## a-SiO2 (4.1 OH/nm²), reaction [C11H19O2]* + Hf(NMe2)4 → NMe2* + [C11H19O2]Hf(NMe2)3* (Hf(NMe2)4 = tetrakis(dimethylamido)hafnium) at a full inhibitor layer of 2,2,6,6-tetramethyl-3,5-heptanedione (enol) (bound by Hthd + OH* → C11H19O2* + H2O; 1.4 per nm²), less one molecule per cell,, 1.45 nm² supercell
ωB97M-V//r²SCAN+rVV10 results
remark: not checked against measurements; from a constrained structure, not a true saddle; one patch of a glass that a learned potential made; the slab has a lower form
energy of the transition state with respect to the separated reactants: 0.60 eV
ΔE‡ (from the adsorbed state): 1.90 eV

## amorphous Si3N4 surface with 4.3 NH2 nm⁻² and 4.3 NH nm⁻², reaction N-H* + Ru(tmm)(CO)3 → N-Ru(CO)3(tmm·H)* (Ru(tmm)(CO)3 = tricarbonyl(trimethylenemethane)ruthenium) at a full inhibitor layer of benzotriazole (bound by benzotriazole + NH2* → C6H4N3* + NH3; 3.4 per nm²), less one molecule per cell,, 1.16 nm² supercell
r²SCAN+rVV10 results
remark: not checked against measurements; from a constrained structure, not a true saddle; its edge-sharing tetrahedra may be unusually reactive; one patch of a glass that a learned potential made; the slab has a lower form; the true top may be higher
energy of the transition state with respect to the separated reactants: 0.68 eV
ΔE‡ (from the adsorbed state): 1.42 eV
ETS(inhibited) − ETS(uninhibited), each at its best site: 0.31 eV

## clean Ru(0001), reaction HfCl4 → HfCl3* + Cl* at a full inhibitor layer of butanoic acid (bound by nPrCOOH → C4H7O2* + ½ H2; 6.3 per nm²), 1.57 nm² supercell
rev-vdW-DF2//r²SCAN+rVV10 results
remark: not checked against measurements; from a constrained structure, not a true saddle; the inhibitors move aside, over an unknown barrier
energy of the transition state with respect to the separated reactants: 2.77 eV
ΔE‡ (from the adsorbed state): 3.07 eV
ETS(inhibited) − ETS(uninhibited), each at its best site: 5.09 eV

## amorphous Al2O3 with 7.2 OH per nm², reaction O-H* + MoCl5 → O-MoCl4* + HCl at a full inhibitor layer of phenol (bound by phenol + OH* → C6H5O* + H2O; 3.6 per nm²), 1.11 nm² cell
r²SCAN+rVV10 results
remark: not checked against measurements; from a constrained structure, not a true saddle; one patch of a glass that a learned potential made; the slab has a lower form
energy of the transition state with respect to the separated reactants: 1.54 eV
ΔE‡ (from the adsorbed state): 2.22 eV
ETS(inhibited) − ETS(uninhibited), each at its best site: 2.85 eV